Calculated properties

| crystal | space group | system | theory | remark | result |
|---|---|---|---|---|---|
| wurtzite GaN | P63mc | Pb on Ga's site, charge 0, spin 1/2, about C3v symmetry, nucleus: Ga with 4 N at 1.92 to 1.96 Å, 3.96 Å from the atom with the most spin, mean of 6 alike | HSE06 | the sign means little, as η is near 1 | ⁶⁹Ga quadrupole coupling constant -5.94 MHz; ηQ 0.93 |
| beta-Ga2O3 | C2/m | K on Ga's site, charge +1, spin 3/2, on the Ga site with 4 O at a mean 1.84 Å, about C1 symmetry, nucleus: Ga with 6 O at 1.93 to 2.09 Å, 1.98 Å from the atom with the most spin | HSE06 | a lower, rearranged state exists | ⁶⁹Ga quadrupole coupling constant 12.4 MHz; ηQ 0.41; N↑ − N↓ in the atom's Voronoi cell -0.008 electrons; s-projected spin magnetization within the atom's PAW sphere -0.005 electrons; local p-channel spin population (PAW-sphere projection) -0.008 electrons; d-projected spin magnetization within the atom's PAW sphere 0.001 electrons |